crystal	space group	method	formation energy [eV/atom]
Ge2Hg3K2S8	No. 41	r2SCAN	-0.66